Simulation summary

PET-OMAD-S (machine-learned potential) gives the K-Cu compound K<sub>2</sub>Cu in P6/mmm a Voigt–Reuss–Hill shear modulus of 3.95 GPa, a Hill-averaged Young's modulus of 10.70 GPa, an elastic stiffness coefficient c<sub>11</sub> of 18.12 GPa, an elastic stiffness coefficient c<sub>12</sub> of 16.97 GPa, an elastic stiffness coefficient c<sub>13</sub> of 3.02 GPa and an elastic stiffness coefficient c<sub>33</sub> of 27.44 GPa.
DFT (PBEsol) predicts that the calcium hafnium chloride CaHfCl<sub>6</sub> in R-3 has a Voigt–Reuss–Hill shear modulus of 11.61 GPa, a Hill-averaged Young's modulus of 27.92 GPa, an elastic stiffness coefficient c<sub>11</sub> of 28.26 GPa, an elastic stiffness coefficient c<sub>12</sub> of 2.68 GPa and an elastic stiffness coefficient c<sub>13</sub> of 12.12 GPa.
EAM (force field) predicts that the Ti-Fe-Cu compound Ti<sub>2</sub>FeCu<sub>9</sub> in P4/mmm (fixed Ti<sub>2</sub>FeNi<sub>9</sub> cell) has a Voigt–Reuss–Hill shear modulus of 56.79 GPa, a Hill-averaged Young's modulus of 151.1 GPa, an elastic stiffness coefficient c<sub>11</sub> of 182.1 GPa, an elastic stiffness coefficient c<sub>12</sub> of 125.4 GPa, an elastic stiffness coefficient c<sub>13</sub> of 133.7 GPa and an elastic stiffness coefficient c<sub>33</sub> of 184.1 GPa.
PET-OMat-S (machine-learned potential) gives the Sc-Pt-Au-Ga compound Sc<sub>4</sub>PtAu<sub>2</sub>Ga in R-3m (fixed Sc<sub>4</sub>PtCu<sub>2</sub>Ga cell) a Voigt–Reuss–Hill shear modulus of 39.99 GPa, a Hill-averaged Young's modulus of 109.6 GPa, an elastic stiffness coefficient c<sub>11</sub> of 208.6 GPa, an elastic stiffness coefficient c<sub>12</sub> of 120.7 GPa, an elastic stiffness coefficient c<sub>13</sub> of 96.50 GPa and an elastic stiffness coefficient c<sub>33</sub> of 222.1 GPa.
MACE-MPA-0 (machine-learned potential) gives the strontium iridium rhodium oxide SrIrRhO<sub>6</sub> in P-31m a Voigt–Reuss–Hill shear modulus of 28.66 GPa, a Hill-averaged Young's modulus of 76.42 GPa, a max. Γ phonon freq. (computed cell) of 575.5 cm^-1, a total-energy difference E − E(ordered P312) of 33.75 meV per atom, a Poisson's ratio (Voigt–Reuss–Hill average) of 0.333 and a polycrystalline longitudinal sound velocity of 4.339 km/s.
MACE-MPA-0 (machine-learned potential) gives Nb2FeZn in P4/mmm a Voigt–Reuss–Hill shear modulus of 43.98 GPa, a Hill-averaged Young's modulus of 121.6 GPa, an elastic stiffness coefficient c<sub>11</sub> of 228.7 GPa, an elastic stiffness coefficient c<sub>12</sub> of 141.8 GPa, an elastic stiffness coefficient c<sub>13</sub> of 142.6 GPa and an elastic stiffness coefficient c<sub>33</sub> of 239.2 GPa.
PET-OMat-S (machine-learned potential) predicts that the barium calcium manganese arsenide BaCaMn<sub>4</sub>As<sub>4</sub> in Pm (remark: not the ground state) has a Voigt–Reuss–Hill shear modulus of 27.01 GPa, a Hill-averaged Young's modulus of 67.15 GPa, a Poisson's ratio (Voigt–Reuss–Hill average) of 0.243, a polycrystalline longitudinal sound velocity of 3.735 km/s, an isotropic aggregate V<sub>S</sub> of 2.176 km/s and a Debye temperature (elastic) of 263.5 K.
PET-OMat-S (machine-learned potential) predicts that the Sr-Co-Ga compound SrCo<sub>2</sub>Ga<sub>5</sub> in Immm has a Voigt–Reuss–Hill shear modulus of 34.69 GPa, a Hill-averaged Young's modulus of 88.64 GPa, a Poisson's ratio (Voigt–Reuss–Hill average) of 0.278, a polycrystalline longitudinal sound velocity of 4.182 km/s, an isotropic aggregate V<sub>S</sub> of 2.321 km/s and a Debye temperature (elastic) of 294.4 K.